{"compound": "amorphous SiO2 with 4.1 OH/nm²", "system": "band of the umbrella of CH3 bonded to C (mixed with the wag of CH2 bonded to C and N; 3 modes per cell) at the reacting site after the step O-H* + Hf(NEtMe)4 → O-Hf(NEtMe)3* + HNEtMe, 1.5 nm² cell", "method": "rev-vdW-DF2", "remark": "not checked against measurements; one small patch, and a learned potential made the glass; the product may have lower forms", "IR intensity per cell with the field normal to the surface [km/mol]": 6.0}
{"compound": "tetragonal (P42/nmc) Hf0.5Zr0.5O2 with Y on 6.25% of the cation sites, Ga on 6.25% of the cation sites and compensating vacancies on 3.12% of the O sites", "system": "stress-free, one quasi-random Hf14Zr14Y2Ga2O62 cell", "method": "r2SCAN+rVV10", "remark": "the tetragonal cell is distorted, and is tetragonal only on average; the cell is held, and may deform if free", "average dynamical charge of Y, Born (transverse) [e]": 3.96, "average dynamical charge of Hf, Born (transverse) [e]": 5.20, "average dynamical charge of Zr, Born (transverse) [e]": 5.31, "average dynamical charge of Ga, Born (transverse) [e]": 3.27, "average dynamical charge of O, Born (transverse) [e]": -2.61}
{"compound": "amorphous Al2O3 with 7.2 OH/nm²", "system": "reaction O-H* + WCl5 → O-WCl4* + HCl at a full inhibitor layer of bis(dimethylamino)dimethylsilane (bound by SiMe2(NMe2)2 + H* → SiC4H12N* + C2H7N; 1.8 per nm²), 1.11 nm² cell", "method": "rev-vdW-DF2//r2SCAN+rVV10", "remark": "not checked against measurements; one patch of a glass that a learned potential made; the slab has a lower form", "final-state energy with products adsorbed, relative to reactants at infinite separation [eV]": -0.74, "energy of the separated products relative to the separated reactants [eV]": -0.79}
{"compound": "cassiterite (SnO2)", "system": "Sn-vacancy-assisted migration of Sn-site Ti, path: the lowest for long-range travel along one line, charge -4", "method": "DFT-PBEsol", "remark": "not checked against measurements", "minimum eigenvalue of ΔPij = Pij(saddle) − ⟨Pij(ground state)⟩, averaged over orientations, P being the elastic dipole tensor (positive for expansion) [eV]": -10.7, "ΔP2 (ΔP1 ≤ ΔP2 ≤ ΔP3), principal values of the saddle-point elastic dipole minus the orientation-averaged ground-state dipole, positive = expansive [eV]": -6.1, "max. principal value of the migration dipole tensor, transition state minus orientational average of the ground state (> 0 for expansion) [eV]": 14.0}
{"compound": "reaction Ru(Me-amd)2* → Ru(CH3NC(CH3)NCH2)(Me-amd)* + H* on Ru(10-11)", "system": "Me-amd: N,N'-dimethylacetamidinate", "method": "harmonic transition-state theory on r2SCAN+rVV10//rev-vdW-DF2", "remark": "the same calculation in rev-vdW-DF2 missed its lab check on barriers", "log10 of the forward rate coefficient in s⁻¹ at 200 °C": 7.2, "log10 of the forward rate coefficient in s⁻¹ at 300 °C": 8.2, "log10 of the forward rate coefficient in s⁻¹ at 400 °C": 9.0, "lg(k_rev/s⁻¹) at 300 °C, site-normalised, unit coverages": 3.1}
{"compound": "Y-doped 180° (010) domain wall (Y on the Hf site) in the polar orthorhombic Pca2_1 phase of HfO2", "system": "with the tetragonal pattern reversed and the polar layers in register, which is locally Pbca, at +1% biaxial strain across the polar axis, charge -1, defect at (0, 0, 0) of the non-polar parent's cell, one defect per 53 Å² of wall, wall moving with oxygen crossing the cation plane", "method": "LDA on r2SCAN+rVV10 geometries", "remark": "not checked against measurements", "activation energy for motion of an equal area of pristine domain wall [eV]": 0.855}
{"compound": "melt-quenched amorphous InGaZnO4 (quench rate 270 K/ps)", "system": "Ga atom (bonded to 4 O; 3.38 Å from the defect) at an O vacancy holding one H (charge +1; as H on metal; the missing O was bonded to 1 Ga and 3 Zn; nearest metals Ga at 1.8 Å, Zn at 2.1 Å, Zn at 2.3 Å, Zn at 2.8 Å and Zn at 2.9 Å)", "method": "DFT-r2SCAN", "remark": "not checked against measurements; a learned potential made the glass; without the cell's charged background, about 0.2 eV higher per unit of positive charge; with the core hole its sign may differ", "Ga 1s BE shift (initial state only) vs. mean Ga BE of the defect-free film [eV]": 0.33, "initial-state contribution to the Ga 1s binding energy shift, referenced to the same atom with no defect present [eV]": 0.26}
{"compound": "disordered RuO2 layer on Ru(0001), with 3.8 OH per nm² (a model of ruthenium's native oxide)", "system": "reaction MoCl5 → MoCl4* + Cl*, 1.57 nm² cell", "method": "rev-vdW-DF2//r2SCAN+rVV10", "remark": "r2SCAN+rVV10 missed its lab check on barriers; a lower path may exist; includes a change of the surface's moments; includes a rearrangement of the surface; its electronic state is in doubt; one patch of a glass that a learned potential made; other bonds change too", "reaction barrier from the adsorbed state [eV]": 0.41}